Computed values

a free-standing (-111) slab of monoclinic (P21/c) ZrO2 with 6 cation layers (bare, doped with 2 N for O and 1 O vacancy per 44 Å² cell, dopants in the middle layers) was studied in one-shot HSE06 on r2SCAN+rVV10 orbitals and geometries (remark: not checked against measurements), where its nitrogen incorporation energy with uptake of NH3 and release of H2O equals 2.960 eV per N.
a slab model of the orthorhombic Pca21 HfO2 (001) surface (free-standing, 6 cation layers) (polar axis c, 1×2 cell, with 2 × (OH⁻ added on the positive face and H⁺ added on the negative face), doped with 1 N for O and 1 F for O per 52 Å² cell, dopants in the outermost cation layer at the polarization's positive face) was studied in one-shot HSE06 on r2SCAN+rVV10 orbitals and geometries (remark: not checked against measurements; includes a lasting rearrangement of the host), where its solution energy (taking up HF and NH3 and giving off H2O) equals 0.596 eV per N.
Within r2SCAN on r2SCAN+rVV10 geometries, a slab model of the orthorhombic Pca21 Hf0.5Zr0.5O2 (001) surface (free-standing, 6 cation layers) (polar axis c, Hf and Zr in alternate planes, 1×2 cell, with 2 × (OH⁻ added on the positive face and H⁺ added on the negative face), doped with 2 N for O and 1 O vacancy per 53 Å² cell, dopants in the middle layers) (remark: not checked against measurements; includes the doped film's leaving its phase) is found to have a nitrogen incorporation energy with uptake of NH3 and release of H2O of 2.626 eV per N.